{"compound": "Pt3Pd3GeSi2", "space_group": "P-62m, no. 189", "method": "LAK", "density of electronic states g(E) within roughly 0.2 eV on either side of the Fermi level [states/eV per atom]": 0.180}
{"compound": "HfMoSi2C4", "space_group": "P3m1, no. 156", "method": "RPBE", "remark": "doubtful", "density of electronic states g(E) within roughly 0.2 eV on either side of the Fermi level [states/eV per atom]": 0.252}
{"compound": "IrCo2NiSi4", "space_group": "Pm", "method": "DFT (PBEsol)", "density of electronic states g(E) within roughly 0.2 eV on either side of the Fermi level [states/eV per atom]": 0.408}
{"compound": "Co2Ni2GeSi3", "space_group": "Pm, no. 6", "system": "+2.4% biaxial strain in the (001) plane, other dimensions held", "method": "DFT (PBEsol)", "density of electronic states g(E) within roughly 0.2 eV on either side of the Fermi level [states/eV per atom]": 0.406}
{"compound": "MoVB2", "space_group": "I4_1md, no. 109", "method": "r2SCAN meta-GGA", "density of electronic states g(E) within roughly 0.2 eV on either side of the Fermi level [states/eV per atom]": 0.411}
{"compound": "Ag3In4", "space_group": "I4/mmm, no. 139", "system": "+1.5% uniaxial strain along [001]", "method": "r2SCAN meta-GGA", "density of electronic states g(E) within roughly 0.2 eV on either side of the Fermi level [states/eV per atom]": 0.351, "strain energy per atom [meV per atom]": 0.273, "uniaxial stress σ (positive in tension) [GPa]": 0.172}
{"compound": "TaMoSe4", "space_group": "P-6m2, no. 187", "method": "PBE+D3(BJ)", "density of electronic states g(E) within roughly 0.2 eV on either side of the Fermi level [states/eV per atom]": 0.439, "direction-averaged ω_p [eV]": 2.007, "unscreened plasma energy in the basal plane [eV]": 2.400, "ħω_p,c [eV]": 0.750, "ρ × λ (directional average) [10⁻¹⁶ Ω m²]": 31.83, "product of resistivity and electron mean free path in the ab plane [10⁻¹⁶ Ω m²]": 22.16}
{"compound": "TaVS5", "space_group": "Pm, no. 6", "system": "at 3 GPa", "method": "DFT (PBE)", "density of electronic states g(E) within roughly 0.2 eV on either side of the Fermi level [states/eV per atom]": 0.446, "max. atomic spin moment m_s [Bohr magnetons]": 0.000}
{"compound": "MoAg", "space_group": "Cmmm, no. 65", "system": "+1% uniaxial strain along [001]", "method": "rSCAN", "density of electronic states g(E) within roughly 0.2 eV on either side of the Fermi level [states/eV per atom]": 0.683, "Fermi velocity averaged over the Fermi surface [10⁵ m/s]": 5.721}
{"compound": "Cu2SSe", "space_group": "P3m1", "method": "DFT (PBE)", "density of electronic states g(E) within roughly 0.2 eV on either side of the Fermi level [states/eV per atom]": 0.805, "Fermi velocity averaged over the Fermi surface [10⁵ m/s]": 4.111}
{"compound": "HfCoIr2Si4", "space_group": "Pm, no. 6", "method": "MS2", "density of electronic states g(E) within roughly 0.2 eV on either side of the Fermi level [states/eV per atom]": 0.347}
{"compound": "Ni3Sn4", "space_group": "C2/m, no. 12", "method": "r2SCAN meta-GGA", "density of electronic states g(E) within roughly 0.2 eV on either side of the Fermi level [states/eV per atom]": 0.377}
{"compound": "In2Sn5", "space_group": "C2/m, no. 12", "system": "+2% uniaxial strain along [100]", "method": "SCAN", "density of electronic states g(E) within roughly 0.2 eV on either side of the Fermi level [states/eV per atom]": 0.472}
{"compound": "NiSc", "space_group": "Pm-3m", "system": "on the lattice of NiTi", "method": "DFT (PBEsol)", "density of electronic states g(E) within roughly 0.2 eV on either side of the Fermi level [states/eV per atom]": 0.571, "Fermi velocity averaged over the Fermi surface [10⁵ m/s]": 6.592, "max. atomic spin moment m_s [Bohr magnetons]": 0.000}
{"compound": "HfNbW2Mo4", "space_group": "P4/mmm", "method": "r2SCAN meta-GGA", "density of electronic states g(E) within roughly 0.2 eV on either side of the Fermi level [states/eV per atom]": 0.561}
{"compound": "Zr3MoN4", "space_group": "Cmmm", "method": "DFT (PBEsol)", "density of electronic states g(E) within roughly 0.2 eV on either side of the Fermi level [states/eV per atom]": 0.312}
{"compound": "Ir (iridium)", "method": "DFT-LDA", "density of electronic states g(E) within roughly 0.2 eV on either side of the Fermi level [states/eV per atom]": 0.891, "Fermi velocity averaged over the Fermi surface [10⁵ m/s]": 8.073, "Voigt–Reuss–Hill shear modulus [GPa]": 247.2, "VRH Young's modulus [GPa]": 616.5, "second-order elastic constant C11 [GPa]": 667.5, "second-order elastic constant C12 [GPa]": 275.4, "measured": "shear modulus = 214 GPa, Young's modulus = 528 GPa (fcc, 293 K), C11 = 580 GPa (single crystal, 300 K), C12 = 242 GPa (fcc, 298 K)"}
{"compound": "Au3Se2", "space_group": "P-421m", "method": "PBE+SOC", "density of electronic states g(E) within roughly 0.2 eV on either side of the Fermi level [states/eV per atom]": 0.667}
{"compound": "TaMoSTe3", "space_group": "P3m1, no. 156", "system": "+2.25% shear strain between [1-100] and [0001]", "method": "rev-vdW-DF2", "density of electronic states g(E) within roughly 0.2 eV on either side of the Fermi level [states/eV per atom]": 0.614, "strain energy per atom [meV per atom]": 0.360, "shearing stress [GPa]": 0.224}
{"compound": "NbO2 (niobium dioxide)", "space_group": "P4_2/mnm, no. 136", "system": "on the lattice of RuO2", "method": "DFT (PBEsol)", "density of electronic states g(E) within roughly 0.2 eV on either side of the Fermi level [states/eV per atom]": 0.683}
{"compound": "Ni4Si3Ge", "space_group": "Pm, no. 6", "system": "-2.25% biaxial strain in the (001) plane, other dimensions held", "method": "DFT (PBE)", "density of electronic states g(E) within roughly 0.2 eV on either side of the Fermi level [states/eV per atom]": 0.297, "strain energy per atom [meV per atom]": 16.06, "average in-plane stress (tensile positive) [GPa]": -9.547}
{"compound": "Ti3Nb2C2N3", "space_group": "R3m, no. 160", "system": "+1.5% biaxial strain in the (0001) plane", "method": "DFT (PBE)", "density of electronic states g(E) within roughly 0.2 eV on either side of the Fermi level [states/eV per atom]": 0.404, "strain energy per atom [meV per atom]": 6.878, "average in-plane stress (tensile positive) [GPa]": 7.321}
{"compound": "CuIn2SnO6", "space_group": "P-6m2, no. 187", "system": "+0.5% biaxial strain in the (0001) plane", "method": "r2SCAN meta-GGA", "density of electronic states g(E) within roughly 0.2 eV on either side of the Fermi level [states/eV per atom]": 0.089, "spin polarization around the Fermi energy [%]": -53.71, "max. atomic spin moment m_s [Bohr magnetons]": 0.710, "strain energy per atom [meV per atom]": 0.385, "average in-plane stress (tensile positive) [GPa]": 1.227}
{"compound": "PbTiS3", "space_group": "Pm-3m, no. 221", "system": "at 3 GPa", "method": "DFT (PBEsol)", "density of electronic states g(E) within roughly 0.2 eV on either side of the Fermi level [states/eV per atom]": 0.319}